Computed values

the gas-phase dissociative electron attachment e⁻ + SiF3(OiPr) → SiF3 + OiPr⁻ was studied in PBE0-D3(BJ)//ωB97X-D3(BJ) (remark: not checked against measurements), where its thermodynamic threshold (T = 0 K) equals 3.56 eV. Within rev-vdW-DF2, SiHN(CH3)2 adsorbed on Si-terminated NiSi2(111) is found to have a d(N_ads–Si_surf), shortest of 2.01 angstrom, a d(Si_ads–Ni_surf), shortest of 2.34 angstrom, a shortest Si_ads–Si_surf distance of 2.44 angstrom, a d_C–N of the adsorbed species of 1.49 angstrom, a d_N–Si of the adsorbed species of 1.89 angstrom and a d_Si–H of the adsorbed species of 1.50 angstrom. Within r²SCAN on r²SCAN+rVV10 geometries, the reaction Si-H + H2O → Si-OH + H2 of one molecule with one Si-H bond in hydrogenated amorphous SiCN with 21 atomic percent hydrogen (simulated as Si46N32C26H28) (one site selected as typical, initial bond length 1.46 Å, attacked Si linked to 1 H and 3 N, leaving-group H to 1 Si) (remark: barely checked against measurements; the glass is a bond-switching model; other bonds change too; this glass's gap and easiest reactions may be those of defects; probably about 0.2 eV too low, to judge by coupled cluster on molecules) is found to have an ETS − E(lowest state of the molecule beside the bond) of 2.06 eV. Within HSE06 hybrid DFT, the Rh_Hf defect in baddeleyite-type hafnium oxide (total magnetization (μB): 1 for q = 0, 0 for q = -1) is found to have a configuration-coordinate difference ΔQ between the q = 0 and q = -1 equilibrium geometries of 1.50 amu^½ Å and a maximum atomic displacement between charge states 0 and -1 of 0.11 angstrom. Within r²SCAN+rVV10, Rh on Ag(111) in pseudomorphic registry is found to have a biaxial misfit strain relative to the film's own fcc (111) plane (tensile positive) of 7.6 %. the aqueous cleavage of the Si-N bond of SiF3-N(SiH3)2 (a cluster model of silicon nitride) by HO2⁻ (keeping its O-O bond) (with 3 extra explicit water molecules and 1 M etchant, via an associative route) was studied in ωB97M-V/SMD//B3LYP-D4 (remark: this method missed its lab check; the change with temperature is unreliable; ωB97M-V's Si-N barriers are far below those from measured etch rates), where its ΔG‡(80 °C, largest rise from reactants or any earlier minimum, incl. off-path) equals 81.1 kJ mol⁻¹ and its log10 k (Eyring, per bond, k in s⁻¹, 80 °C, 1 M etchant) equals 0.9. Within ωB97M-V/C-PCM//B3LYP-D4, the reaction of the silicon oxynitride model cluster Si(NHSiH3)(OSiH3)(OH)-OSiH3 with HF in water to break the Si–O bond (with 3 extra explicit water molecules and 1 M etchant, via an associative route) (remark: this method missed its lab check) is found to have a ΔGRC relative to isolated reactants (T = 25 °C) of 36.5 kJ mol⁻¹, an activation free energy from the separated reactants to the first transition state (Si–F bond formation) at 25 °C of 65.3 kJ mol⁻¹, a ΔG of the first intermediate (adduct) vs. separated reactants at 25 °C of 55.9 kJ mol⁻¹, a relative free energy at 25 °C of the adduct formed as the second intermediate, with the sum of the isolated reactants set to zero of 43.9 kJ mol⁻¹, a G_rel of the 3rd intermediate (adduct, T = 25 °C, zero at isolated reactants) of 44.0 kJ mol⁻¹ and a Gibbs free energy of the product complex relative to the separated reactants at 25 °C of 17.3 kJ mol⁻¹. gaseous S(OH)(OEt) (name: ethoxo(hydroxo)sulfur) was studied in PBE0-D3(BJ)//ωB97X-D3(BJ) (remark: not checked against measurements), where its vertical ionisation energy (VIE) equals 8.75 eV, its adiabatic ionization potential equals 8.14 eV, its adiabatic EA with rearrangement of the anion equals 1.23 eV and its VDE (rearranged anion) equals 2.08 eV. A Ga atom (bonded to 4 O; 3.77 Å from the defect) at an O vacancy holding one H (charge -1; as H on metal; the missing O was bonded to 2 In, 1 Ga and 1 Zn; nearest metals Ga at 1.7 Å, Zn at 2.6 Å, In at 2.6 Å, In at 3.0 Å and Zn at 3.4 Å) in amorphous InGaZnO4 of low density (4.75 g/cm³) was studied in LAK on r²SCAN geometries (remark: such values missed their lab check; a learned potential made the glass; it may ionize in a larger cell; metals trap two of the electrons, and in HSE06 such forms are almost never as stable as charge +1; includes a lasting rearrangement of the glass), where its ⁷¹Ga quadrupolar coupling constant C_Q equals -18.6 MHz. Within r2SCAN meta-GGA, an O atom (neighbours Ga at 1.83 Å (which has 4 O), Zn at 1.93 Å (3 O), In at 2.07 Å (5 O); 3.49 Å from the defect) at an O vacancy holding one H (charge 0; as H on metal; the missing O was bonded to 1 In, 1 Ga and 2 Zn; nearest metals Zn at 1.7 Å, Zn at 1.9 Å, Ga at 2.2 Å, In at 2.3 Å and Zn at 2.8 Å) in amorphous In-Ga-Zn oxide (In:Ga:Zn = 1:3:6) (remark: not checked against measurements; a learned potential made the glass; it may ionize in a larger cell; this form is never the stable one in HSE06) is found to have a ¹⁷O isotropic hfcc of -27.7 MHz, a ¹⁷O HFC tensor principal value of least magnitude of -21.4 MHz, a ¹⁷O hyperfine tensor eigenvalue of second-largest magnitude of -21.6 MHz and a largest-magnitude principal component of the oxygen-17 hyperfine interaction of -40.0 MHz. the first intermediate in the aqueous cleavage of the Si-O bond of SiF3-OB(OH)3⁻ (a cluster model of borosilicate glass) by HF with H3O⁺ (3 further explicit waters, etchant at 1 mol/L, its parts already together, associative path; at this point: adduct) was studied in B3LYP-D4/C-PCM, where its interatomic distance r(Si-O) for the bond to the departing group equals 1.628 angstrom. the reaction GeH2(CF3)⁺(g) → GeH2(g) + CF3⁺(g) was studied in ωB97M-V//ωB97X-D3(BJ) (remark: not checked against measurements), where its energy change on dissociation at 0 K equals 2.64 eV. one Rh atom on free-standing monolayer 1H-MoS2 with a 21.8° tilt boundary of pentagons and heptagons, with Mo-Mo bonds (at the transition state for passing through) was studied in r²SCAN+rVV10 (remark: the spin state depends on the k-mesh), where its Rh magnetic moment (Hirshfeld) equals 0.15 μB and its net spin moment equals 3 μB. C-doped 180° (010) domain wall (C on the Hf site) in the polar orthorhombic Pca2_1 phase of Hf0.5Zr0.5O2 (wall: locally Pbca with tetragonal pattern reversed and polar layers in register, cation order: alternating planes along c, charge: 0, defect position: (0, 0, 0) in nonpolar parent cell, wall area per defect: 53 Å²) was studied in LDA on r²SCAN+rVV10 geometries (remark: not checked against measurements; the two domains differ here, though by symmetry they shouldn't), where its defect binding energy at the domain wall, where positive values favour binding equals -0.004 eV and its energy difference between the two domains (absolute value) equals 0.401 eV. Within optB88-vdW//rev-vdW-DF2, the reaction Ti(N(CH3)2)2(HCl)NCl* → Ti(N(CH3)2)2NCl* + HCl* on N/Ti-terminated TiN(100) (remark: the same calculation in rev-vdW-DF2 missed its lab check; the barrier may be far too high, as the path may not begin at the reactant's lowest pose; a reactant or product has no intact minimum) is found to have an energy barrier for the surface reaction from the adsorbed initial state of 0.80 eV. Pca21-phase Hf0.5Zr0.5O2 doped with 6.25% Y and 3.12% Ce (cation-site basis) and containing 1.56% compensating O vacancies (O-site basis) (zero stress, single Zr15Hf14Y2CeO63 SQS, single domain, axis 1 ∥ long axis, axis 3 ∥ P (fluorite reference)) was studied in DFT-LDA (remark: not checked against measurements), where its stiffness matrix element C44 equals 82 GPa, its stiffness matrix element C55 equals 83 GPa and its stiffness matrix element C66 equals 115 GPa.